Simulation summary

HSE06 hybrid DFT gives H_i near SiO<sub>2</sub>/4H-SiC on the polar (0001) and (0001̄) faces (model 3) (SiO<sub>2</sub>/4H-SiC interface 1 (Si face, (0001)), 4.9 Å into the 4H-SiC, bonded to 1 C and 1 Si for q = +1, to 3 Si for q = -1) (remark: one site in one model; this method missed its lab check) a spacing of the (q/q−1) and (q+1/q) charge transition levels, U_eff = ε(q/q−1) − ε(q+1/q), at q = 0 of -1.19 eV.

TASK gives substitutional zinc (Zn_Si) near the interface in an amorphous SiO<sub>2</sub>-on-InGaZnO<sub>4</sub> stack, both layers amorphous (distance to interface 1 = 1.0 Å, in a-SiO<sub>2</sub>, O coordination number 4) (remark: one site in one model; includes a wider rearrangement of the stack; involves a charge at which the stack's own anions bond to each other; not converged with the cell's size; the same calculation in HSE06 missed its lab check) a spacing of the (q/q−1) and (q+1/q) charge transition levels, U_eff = ε(q/q−1) − ε(q+1/q), at q = +1 of 0.98 eV and a spacing of the (q/q−1) and (q+1/q) charge transition levels, U_eff = ε(q/q−1) − ε(q+1/q), at q = 0 of -1.68 eV.

r2SCAN meta-GGA gives nitrogen interstitial close to the amorphous Al<sub>2</sub>O<sub>3</sub>/amorphous InGaZn<sub>4</sub>O<sub>7</sub> interface (1.7 Å past interface 1 into the amorphous InGaZn<sub>4</sub>O<sub>7</sub>, for q = +3 bound to 1 Al + 2 O, for q = -1 bound to 1 O + 3 Zn) (remark: one site in one model; not converged with the cell's size; its depth differs with its charge; the same calculation in HSE06 missed its lab check) a spacing of the (q/q−1) and (q+1/q) charge transition levels, U_eff = ε(q/q−1) − ε(q+1/q), at q = +2 of 1.39 eV and a spacing of the (q/q−1) and (q+1/q) charge transition levels, U_eff = ε(q/q−1) − ε(q+1/q), at q = +1 of -0.54 eV.

HSE06+D3(BJ) gives a vacant O site near the amorphous HfO<sub>2</sub>/monolayer MoS<sub>2</sub> interface (distance to interface 2 = 3.0 Å, in a-HfO<sub>2</sub>, Hf coordination number 4) (remark: one site in one model; a nearby site is lower; a lower state of another sort isn't counted; a lower structure may be missing; this method missed its lab check) a spacing of the (q/q−1) and (q+1/q) charge transition levels, U_eff = ε(q/q−1) − ε(q+1/q), at q = +1 of 0.12 eV.

HISS gives an O vacancy near the interface of HfSiO4 on Si(001) (5.6 Å into the amorphous HfSiO4 from interface 1, the upper (001) face of Si against HfSiO4, at a site bonded to 1 Hf + 1 Si) (remark: one site in one model; not converged with the cell's size; a lower structure may be missing; the same calculation in HSE06 missed its lab check) a spacing of the (q/q−1) and (q+1/q) charge transition levels, U_eff = ε(q/q−1) − ε(q+1/q), at q = +1 of -0.22 eV.